Simulation summary

Sr3NiPt5 (R-3m, No. 166) was studied in DFT (r2SCAN) (remark: the magnetic order is undecided), where its magnetic moment per atom equals 0.06 μB per atom.
gadolinium gallium garnet (P-3m1, No. 164) was studied in DFT (r2SCAN), where its magnetic moment per atom equals 0.00 μB per atom.
Within DFT (r2SCAN), KFe2Sb2 (Cmmm, No. 65) is found to have a magnetic moment per atom of 0.00 μB per atom.
Within r2SCAN+U+rVV10, MnCrF7 (C2221) is found to have a magnetic moment per atom of 0.00 μB per atom.
Within DFT (r2SCAN), WMn6Al (Pmmm, No. 47) is found to have a magnetic moment per atom of 0.23 μB per atom.
LiNbO3-type magnesium metagermanate was studied in DFT (r2SCAN), where its magnetic moment per atom equals 0.00 μB per atom.
CsRbAu2 (R-3m) was studied in DFT (r2SCAN), where its magnetic moment per atom equals 0.00 μB per atom.
Fe3ScO6 (R-3, No. 148) was studied in hybrid DFT (HSE06), where its magnetic moment per atom equals 0.00 μB per atom.
MgVO2 (R-3m, No. 166) was studied in r2SCAN+U, where its magnetic moment per atom equals 0.00 μB per atom.
Ti2Pt3Ag (C2/m) was studied in DFT (r2SCAN), where its magnetic moment per atom equals 0.00 μB per atom.
Within DFT (r2SCAN), NaCo3Ru4O12 (Im-3) is found to have a magnetic moment per atom of 0.00 μB per atom.
Cu3WSe5 (P312) was studied in r2SCAN+rVV10, where its magnetic moment per atom equals 0.00 μB per atom.
Within DFT (r2SCAN), PtGe3 (C2/m, No. 12) is found to have a magnetic moment per atom of 0.00 μB per atom.
Mn2Ni3Si3 (P21/m, No. 11) was studied in DFT (r2SCAN), where its magnetic moment per atom equals 0.76 μB per atom.
Within r2SCAN+rVV10, Mo3Co4ZnGe4 (I-42m, No. 121) is found to have a magnetic moment per atom of 0.00 μB per atom.
Within r2SCAN+rVV10, B3Se (P-3m1, No. 164) is found to have a magnetic moment per atom of 0.00 μB per atom.
Within r2SCAN+rVV10, Mn2(CN2)N (P-4m2, No. 115) is found to have a magnetic moment per atom of 0.00 μB per atom.
diphosphorus triselenide (P21/c, No. 14) was studied in r2SCAN+rVV10, where its magnetic moment per atom equals 0.00 μB per atom.
Sc4C2OCl2 (P63mc, No. 186) was studied in DFT (r2SCAN), where its magnetic moment per atom equals 0.00 μB per atom.
Within r2SCAN+rVV10, TlPb2BiO4 (P4mm, No. 99) is found to have a magnetic moment per atom of 0.00 μB per atom.
HfAg3 (Pmmn) was studied in DFT (r2SCAN), where its magnetic moment per atom equals 0.00 μB per atom.
NiSc2O4 (Cmc21, No. 36) was studied in r2SCAN+U (remark: the magnetic order is undecided), where its magnetic moment per atom equals 0.29 μB per atom.
Within revTPSS, Fe4Ga3Ge (Im-3m, No. 229) is found to have a magnetic moment per atom of 0.18 μB per atom.
Within DFT (r2SCAN), Cu2AuGe (Cmmm, No. 65) is found to have a magnetic moment per atom of 0.00 μB per atom.